When Ga2S2Se (#44) is calculated with r2SCANh, the calculated energy band gap is 1.7 eV.
When Mg4Pt4GeSb3 (P-43m) is calculated with r2SCAN+rVV10, the volume is 20 Å^3/atom.
When Al3CaCuZn (#187) is calculated with DFT (r2SCAN), the mass per unit volume is 3.92 g/cm^3, the decomposition energy (negative if stable) is 43 meV per atom, the atomization energy per atom is 3.33 eV per atom and the density of states at the Fermi level is 0.24 per eV per atom.
When BeS2Zn (#160) (temperature: 300) is calculated with DFT (r2SCAN), the highest principal lattice thermal conductivity (LTC) at room temperature from an r2SCAN phonon BTE calculation is 28.13 W/m·K, the isotopically pure average lattice thermal conductivity at room temperature (r2SCAN, BTE) is 28.29 W/m·K, the proportion of heat-carrying phonon scattering due to four-phonon interactions in an r2SCAN BTE calculation at room temperature is 7.0 %, the Λ at κ_cum/κL = 0.5 (r2SCAN phonon BTE, 300 K) is 141.3 nm, the r2SCAN phonon thermal conductivity in the a direction at room temperature from Boltzmann transport theory is 28.13 W/m·K and the component of the lattice thermal conductivity tensor along b at room temperature (DFT-r2SCAN, BTE) is 28.13 W/m·K.
We ran DFT (r2SCAN) on CoH6Ni3 (#1) and found that its magnetization M is 0.0 μ_B/atom.
When BaCdGeS4 (Ama2) is calculated with r2SCAN+rVV10, the ε(0) is 9.
We ran DFT (PBEsol) on HfN6Ti2Zn3 (#156) and found that its mass per unit volume is 7.02 g/cm^3 and its decomposition energy (negative if stable) is 56 meV per atom.
When the (11-20) surface of Al6CoIr (#187) (nonmagnetic calculation) is calculated with DFT (r2SCAN), the vacuum work function is 4.6 eV.
When ClOTm (#166) (temperature: 300) is calculated with r2SCAN+D4, the isotopically pure average lattice thermal conductivity at room temperature (r2SCAN, BTE) is 13.21 W/m·K, the proportion of heat-carrying phonon scattering due to four-phonon interactions in an r2SCAN BTE calculation at room temperature is 4.0 % and the Λ at κ_cum/κL = 0.5 (r2SCAN phonon BTE, 300 K) is 43.4 nm.
When B6OsReRu (#31) is calculated with DFT (r2SCAN), the bulk elastic modulus is 318 GPa.
We ran DFT (r2SCAN) on Lu2Cu3Zn8Al6 (R-3m) and found that its volume is 15 Å^3/atom.
We ran hybrid DFT (HSE06) on lead zirconate (#129) and found that its magnetization M is 0.0 μ_B/atom.
When Ga2InN3 (#9) is calculated with r2SCANh, of the electrons alone, at long wavelengths, the refractive index anisotropy (Δn) is 0.033 and the n is 2.398.
When B2BaHfO6 (#148) is calculated with hybrid DFT (HSE06), the calculated direct band gap is 6.61 eV and the calculated band gap including spin-orbit coupling is 6.60 eV.
We ran r2SCANh on F3NaOTi (#36) and found that its high-frequency dielectric constant ε∞ is 2.74, its lowest optical phonon frequency at Γ is 39 cm-1 and its maximum zone-center phonon frequency with LO-TO splitting is 1033 cm-1.
We ran DFT (r2SCAN) on the (111) surface of lutetium oxide (#60) and found that its surface energy per unit area is 1.6 J/m^2.